Simulation summary

| crystal | space group | case | method | remark | result |
|---|---|---|---|---|---|
| Si | - | zinc–germanium defect pair (Zn(Si)–Ge(Si)), charge 0, spin 1, about Cs symmetry, nucleus: Si with 4 Si at 2.36 Å, 3.83 Å from the atom with the most spin, mean of 2 alike | PBEsol on HSE06 geometries | the ground state is unsure | N↑ − N↓ in the atom's Voronoi cell 0.031 electrons |
| 4H-SiC | P6₃mc | fluorine–oxygen defect pair (Fᵢ–O(C)), 4H polytype, charge 0, spin 1/2, on the quasi-cubic site of C, about Cs symmetry, nucleus: Si with 4 C at 1.89 to 1.90 Å, 3.3 Å from the atom with the most spin | HSE06 | - | N↑ − N↓ in the atom's Voronoi cell 0.020 electrons; Ns↑ − Ns↓ in the atom's PAW sphere 0.010 electrons; integrated p spin density inside the atomic PAW sphere 0.007 electrons; atomic d spin population ρd (PAW sphere) 0.001 electrons |